Task: estimate the DFT-r2SCAN result for a (1 1 0) slab of monoclinic La$_2$AuP$_2$O in C2/m, No. 12 (11.9-Å-thick slab).
Answer: γ$_{surf}$ 1.16 J m-2

Q: What does PET-OMat-S (machine-learned potential) give for a (11$\bar{2}$0) slab of hexagonal Au$_3$Ag in P$\bar{6}$m2, No. 187 (7.1-Å-thick slab)?
A: The γ$_{surf}$ is 0.85 J m-2.

Task: estimate the HSEsol result for the (001) surface of Sr2Rh3Sb4 in Fmmm (6.6 Å film) (remark: doubtful: it includes the strain energy of another functional's geometry).
Answer: γ$_{surf}$ 0.38 J m-2

Q: What does DFT-r2SCAN give for a (1 1 0) slab of tetragonal Sc$_3$NiZn$_2$ in P4/mmm, No. 123 (4.6-Å-thick slab)?
A: The γ$_{surf}$ is 1.39 J m-2.

Q: What does MACE-MPA-0 (machine-learned potential) give for a (1 0 0) slab of tetragonal Ti$_5$PtZn$_2$ in I4/mmm, No. 139 (7.6-Å-thick slab)?
A: The γ$_{surf}$ is 1.60 J m-2.

Q: What does DFT-HSE06 give for a (11$\bar{2}$0) slab of hexagonal Mo$_3$Ru$_2$Ni in P$\bar{6}$m2, No. 187 (8.2-Å-thick slab) (remark: doubtful: it includes the strain energy of another functional's geometry)?
A: The γ$_{surf}$ is 2.73 J m-2.

Task: estimate the optB88-vdW result for the (11-20) surface of Sr2Au2PAs in P-6m2 (11.0 Å film) (remark: doubtful: it includes the strain energy of another functional's geometry).
Answer: γ$_{surf}$ 0.93 J m-2

Task: estimate the DFT-PBEsol result for a (1 0 0) slab of tetragonal cesium silver bismuth chloride in I4/m, No. 87 (3.8-Å-thick slab).
Answer: γ$_{surf}$ 0.27 J m-2

Task: estimate the DFT-r2SCAN result for the (100) surface of Mg2PtPd3 in Cmmm (6.0 Å film).
Answer: γ$_{surf}$ 1.62 J m-2

Task: estimate the optB88-vdW result for a (0 0 1) slab of monoclinic Mg$_2$GeSi$_2$O$_8$ in C2/m, No. 12 (22.9-Å-thick slab) (remark: doubtful: it includes the strain energy of another functional's geometry).
Answer: γ$_{surf}$ 1.92 J m-2

Task: estimate the DFT-PBEsol result for a (10$\bar{1}$1) slab of trigonal La$_2$Pd$_6$Zn in P$\bar{3}$m1, No. 164 (7.6-Å-thick slab).
Answer: γ$_{surf}$ 1.37 J m-2

Task: estimate the DFT-PBEsol result for a (1 1 0) slab of tetragonal HfTa$_3$WC$_5$ in I4mm, No. 107 (6.7-Å-thick slab).
Answer: γ$_{surf}$ 1.68 J m-2

Q: What does DFT-PBEsol give for a (11$\bar{2}$0) slab of rhombohedral RbAlSbH in R3m, No. 160 (13.1-Å-thick slab)?
A: The γ$_{surf}$ is 0.38 J m-2.

Task: estimate the DFT-r2SCAN result for a (1 1 0) slab of cubic CsVCl$_6$ in F$\bar{4}$3m, No. 216 (14.2-Å-thick slab).
Answer: γ$_{surf}$ 0.06 J m-2

Q: What does DFT-PBEsol give for a (1 1 0) slab of cubic NbMnCoGa in F$\bar{4}$3m, No. 216 (4.2-Å-thick slab)?
A: The γ$_{surf}$ is 2.25 J m-2.

Q: What does r2SCAN+D3(BJ)-ATM give for a (1 0 0) slab of monoclinic FrVTe$_2$ in C2/c, No. 15 (11.3-Å-thick slab) (remark: doubtful: it includes the strain energy of another functional's geometry)?
A: The γ$_{surf}$ is 0.23 J m-2.

Q: What does r2SCAN+D3(BJ)-ATM+SOC give for the (0001) surface of D024 TiPt3 in P63/mmc (11.2 Å film)?
A: The γ$_{surf}$ is 2.23 J m-2.

Q: What does DFT-r2SCAN give for a (0 0 1) slab of monoclinic Nb$_2$Ni$_7$ in C2/m, No. 12 (5.9-Å-thick slab)?
A: The γ$_{surf}$ is 2.65 J m-2.

Q: What does EAM (force field) give for a (1 0 1) slab of tetragonal Zr$_8$Au in I4/mmm, No. 139 (11.6-Å-thick slab)?
A: The γ$_{surf}$ is 1.43 J m-2.

Task: estimate the BEEF-vdW result for the (001) surface of BaPdSn in P213 (14.2 Å film) (remark: doubtful: it includes the strain energy of another functional's geometry).
Answer: γ$_{surf}$ 0.70 J m-2

Q: What does HISS give for the (10-10) surface of HfN in P63/mmc (5.4 Å film) (remark: doubtful: it includes the strain energy of another functional's geometry)?
A: The γ$_{surf}$ is 2.08 J m-2.

Task: estimate the DFT-HSE06 result for the (11-20) surface of VW3CN3 in P3m1 (7.1 Å film) (remark: doubtful: it includes the strain energy of another functional's geometry).
Answer: γ$_{surf}$ 2.73 J m-2

Q: What does r2SCAN+D3(BJ)-ATM give for the (110) surface of BeCd2O3 in Cmc21 (15.0 Å film)?
A: The γ$_{surf}$ is 2.07 J m-2.

Q: What does optB88-vdW give for a (1 0 0) slab of monoclinic Zr$_5$Ru in C2/m, No. 12 (20.5-Å-thick slab) (remark: doubtful: it includes the strain energy of another functional's geometry)?
A: The γ$_{surf}$ is 1.74 J m-2.